Computed values

Compound & Case & Theory & Remark & Result \\
\hline
reaction 3 Rh(acac)(CO)2(g) + 4 SiH3CH3(g) → Rh3Si4(s) + 3 CH3CCH(g) + 3 CH2CO(g) + 9 CO(g) + 12 H2(g) + CH3(g) & acac: acetylacetonate & ωB97M-V with measured sublimation enthalpies and rev-vdW-DF2's formation energy of the solid & this method missed its lab check & reaction enthalpy at 298 K 11.66 eV \\
one Ti adatom on free-standing graphene with a V2(H)4 divacancy, i.e. one H bonded to each of the 4 rim atoms & - & r2SCAN+rVV10 & not checked against measurements; leaving the opening costs more & barrier to pass through the sheet from where it lands 0.45 eV \\